Calculations on LaY17Ir6O36 (space group P1) with r2SCANh yield a formation energy from the elements of -3.07 eV/atom.
With r2SCAN, we obtain for Rb4In2S5 (space group C2) a formation energy from the elements of -1.14 eV/atom.
Calculations on HeSr<sub>3</sub>Al<sub>2</sub>O<sub>6</sub> (space group I4/mmm) with r2SCAN yield a formation energy from the elements of -2.86 eV/atom.
Calculations on V<sub>16</sub>NSe<sub>15</sub> (space group Cm) with r2SCAN yield a formation energy from the elements of -1.00 eV/atom.